Computed values

Q: What does PBE0-D3(BJ)//ωB97X-D3(BJ) give for the gas-phase dissociation GeMe3(OiPr) → GeMe3 + OiPr (remark: not checked against measurements)?
A: The bond dissociation energy at 0 K is 3.87 eV.

Task: estimate the r2SCAN-D4//ωB97X-D3(BJ) result for gas-phase ligand exchange between NbCl$_{5}$ and Al(C$_{2}$H$_{5}$)$_{3}$ to form Nb(C$_{2}$H$_{5}$)Cl$_{4}$ and Al(C$_{2}$H$_{5}$)$_{2}$Cl (remark: not checked against measurements).
Answer: H(products) − H(reactants) at 298 K -65.0 kJ/mol

Task: estimate the binary-encounter-Bethe (BEB) theory on Hartree-Fock orbitals with an ωB97M-V threshold result for gaseous AlMe2(NH2) (name: amidodimethylaluminium) (remark: not checked against measurements).
Answer: peak total electron-impact ionisation cross-section 11.9 Å² and electron kinetic energy at the ionisation cross-section peak (E$_{peak}$) 70 eV

Task: estimate the ωB97M-V//r2SCAN+rVV10 result for the reaction OH* + Hthd → thd* + H2O (Hthd = 2,2,6,6-tetramethyl-3,5-heptanedione (enol)) on amorphous HfO$_{2}$ surface bearing 6.7 OH groups per nm² (2.39 nm² cell) (remark: not checked against measurements; one patch of a glass that a learned potential made).
Answer: ΔE, separated reactants → adsorbed products -1.61 eV

Q: What does r2SCAN + Boltzmann transport with a constant relaxation time give for B2 BeNi (r2SCAN structure) (remark: this method missed its lab check on Hall coefficients for a constant mean free path; the lattice has imaginary phonons at 295 K in one or more functionals; the mean Hall coefficient's sign depends on the scattering that is assumed)?
A: The low-field Hall coefficient R$_{0}$ at T = 295 K is 0.689 ×10⁻¹⁰ m³/C.

Q: What does rev-vdW-DF2 give for Hf2Al (I4/mcm)?
A: The volume is 20 Å^3/atom.

Q: What does transition-state theory with Eckart tunneling on r2SCAN-D4//ωB97X-D3(BJ) give for the homogeneous gas-phase protolytic reaction between TaF$_{5}$ and HCl producing TaClF$_{4}$ and HF (remark: the same calculation in ωB97M-V missed its lab check on rates)?
A: The log10(k$_{∞}$/cm³ molecule⁻¹ s⁻¹) at 100 °C is -14.6, the log10(k$_{∞}$/cm³ molecule⁻¹ s⁻¹) at 200 °C is -14.2, the log10(k$_{∞}$/cm³ molecule⁻¹ s⁻¹) at 300 °C is -13.9 and the log10(k$_{∞}$/cm³ molecule⁻¹ s⁻¹) at 400 °C is -13.7.

Task: estimate the rev-vdW-DF2//r2SCAN+rVV10 result for a neutral In atom on Si's site in clean Si(111)-(2×2) adatom reconstruction (1.54 nm² cell) (remark: r2SCAN+rVV10 missed its lab check; the reference has a trapped carrier, so it depends on that one's depth).
Answer: segregation energy from the sixth atomic layer to an adatom's place (negative if favourable) -1.96 eV, segregation energy from the sixth atomic layer to the top atomic layer (a site that bears an adatom) (negative if favourable) -1.16 eV, segregation energy from the sixth atomic layer to the top atomic layer (a threefold site) (negative if favourable) -0.82 eV, ΔE$_{seg}$ from layer 6 to layer 2, negative when the atom prefers layer 2 -0.63 eV and 6th-to-3rd-layer segregation energy, negative when segregation is favoured -0.47 eV

Task: estimate the ωB97M-V//ωB97X-D3(BJ) result for the gas-phase dissociative electron attachment e⁻ + AlMe2(NH3) → AlMe2⁻ + NH3 (remark: not checked against measurements).
Answer: 0 K thermochemical threshold energy -0.13 eV

Task: estimate the r²SCAN result for rhodium in an interstitial position in 4H-CSi (net spin 1 μB at charge +2 and 2 μB at charge +1) (remark: the spin is unsure; the carrier changes its orbital on the way; such barriers missed their lab check, and real ones can be far lower).
Answer: Marcus-theory energy barrier to electron capture, initial charge +2 1.36 eV and Marcus hole-capture barrier, q = +1 0.09 eV

Task: estimate the PBEsol ΔSCF on r2SCAN+rVV10 geometries result for an N atom (bonded to 2 C) of gaseous N,N'-diisopropyl-N'',N''-dimethylguanidine (Hguan) (isolated molecule).
Answer: N 1s photoelectron peak position on a vacuum-referenced binding-energy scale calibrated with one experimental line 402.79 eV and nitrogen 1s core-electron binding energy shift (ΔCEBE) from N bonded to 3 H in gaseous NH$_{3}$ -2.73 eV

Q: What does r2SCAN ΔSCF give for a Zn atom (neighbours O at 1.88, 1.88 and 2.09 Å; H at 1.72 Å; nearest metal In at 2.90 Å; 1.72 Å from the defect) at an O vacancy holding two H (charge +2; as one H on metal and a hydroxyl; the missing O was bonded to 3 In and 1 Zn; nearest metals Zn at 1.9 Å, In at 2.0 Å, In at 2.3 Å, In at 2.9 Å and Zn at 3.7 Å) in a-InGaZnO (In:Ga:Zn = 1:1:2) (remark: not checked against measurements; a learned potential made the glass; without the cell's charged background, about 0.2 eV higher per unit of positive charge)?
A: The Zn 2p core-level binding energy shift relative to the Zn average in the defect-free film is 0.59 eV.

Q: What does optB88-vdW//rev-vdW-DF2 give for the reaction Ta((CH3)3CN)(N(CH3)2)2* → Ta((CH3)3CN)(N(CH3)2)* + N(CH3)2* on Si-terminated TaSi2(10-12) (remark: this method puts whole depositions too far uphill)?
A: The reaction energy for separately adsorbed reactants and products is -0.63 eV.

Task: estimate the transition-state theory on rev-vdW-DF2//r2SCAN+rVV10 result for tricarbonyl(trimethylenemethane)ruthenium adsorbed on a full inhibitor layer of thiophene (bound by thiophene → C4H4S*; 2.5 per nm²) on clean Ru(0001) (1.57 nm² cell, gas at 10 Pa) (remark: not checked against measurements; with estimated vibrations).
Answer: log10 θ$_{eq}$ of the intact molecule at 250 °C, neglecting reactions -7.8

Task: estimate the rev-vdW-DF2 result for the Si-terminated CoSi$_{2}$(111) slab with O substituted at one Si site 4.5 Å below the surface (O relaxes off the site) (remark: in this small cell a structure with slid planes lies lower).
Answer: h_O above the clean-surface top atomic plane -5.14 Å, off-site relaxation distance of oxygen 1.11 Å, O–Si NN distance 1.68 Å, O–Co NN distance 1.98 Å, Bader net atomic charge Q(O) -1.33 e and maximum relaxation distance of any host atom 0.15 Å

Task: estimate the ωB97M-V//ωB97X-D3(BJ) result for the gas-phase dissociative ionization e⁻ + MoClBr2 → MoClBr + Br⁺ + 2 e⁻ (remark: not checked against measurements).
Answer: 0 K thermochemical threshold energy 14.92 eV